{"compound": "Ti₃Mo₃B₄", "space_group": "Amm2, orthorhombic", "method": "r²SCAN", "L*": 79, "a* value": 0.00, "CIE 1976 b* coordinate": 3, "C*": 3}
{"compound": "La5Ir3In2", "space_group": "I213", "method": "r²SCAN", "L*": 73, "a* value": -1, "CIE 1976 b* coordinate": -4, "C*": 4}
{"compound": "La₄Bi₂SbSe", "space_group": "P2/m, monoclinic", "method": "r2SCAN+rVV10", "L*": 66, "a* value": -1, "CIE 1976 b* coordinate": -2, "C*": 2}
{"compound": "TaWTe4", "space_group": "Cm", "method": "r2SCAN+rVV10", "L*": 66, "a* value": 2, "CIE 1976 b* coordinate": -4, "C*": 4}
{"compound": "Sc₃PtAu₂", "space_group": "P4/mmm, tetragonal", "method": "r²SCAN", "L*": 67, "a* value": 13, "CIE 1976 b* coordinate": 23, "C*": 26}
{"compound": "Y₈Sn₃Te₄S", "space_group": "R3̄m, rhombohedral", "method": "r2SCAN+rVV10", "L*": 66, "a* value": -3, "CIE 1976 b* coordinate": 3, "C*": 4}
{"compound": "Sc₄GaTeSe₂", "space_group": "P2/m, monoclinic", "method": "r²SCAN", "L*": 67, "a* value": 3, "CIE 1976 b* coordinate": 6, "C*": 7}
{"compound": "LuB₂C", "space_group": "Pbam, orthorhombic", "method": "r²SCAN", "L*": 67, "a* value": 6, "CIE 1976 b* coordinate": 10, "C*": 12}
{"compound": "La₂RuCu₂", "space_group": "C2/m, monoclinic", "method": "r²SCAN", "L*": 80, "a* value": -1, "CIE 1976 b* coordinate": 2, "C*": 3}
{"compound": "BaSrMgNbO₆", "space_group": "F4̄3m, cubic", "method": "r²SCAN", "L*": 33, "a* value": -2, "CIE 1976 b* coordinate": -9, "C*": 9}
{"compound": "HfTiAsP", "space_group": "P-6m2", "method": "r²SCAN", "L*": 75, "a* value": -1, "CIE 1976 b* coordinate": 4, "C*": 4}
{"compound": "TiPd₈Sb₂", "space_group": "C2/m, monoclinic", "method": "r²SCAN", "L*": 82, "a* value": 0.00, "CIE 1976 b* coordinate": 1, "C*": 1}
{"compound": "Sr2Pd5Sb2", "space_group": "P4/mmm", "method": "r²SCAN", "L*": 73, "a* value": -3, "CIE 1976 b* coordinate": -3, "C*": 4}
{"compound": "Sc₃NiRu₂", "space_group": "Cmmm, orthorhombic", "method": "r²SCAN", "L*": 71, "a* value": -1, "CIE 1976 b* coordinate": 4, "C*": 4}
{"compound": "Ag3Au4Zn2", "space_group": "C2/m", "method": "r²SCAN", "L*": 93, "a* value": -3, "CIE 1976 b* coordinate": 19, "C*": 19}
{"compound": "Sr₂RhPdH₆", "space_group": "I4/mmm, tetragonal", "method": "r²SCAN", "L*": 83, "a* value": -9, "CIE 1976 b* coordinate": 43, "C*": 44}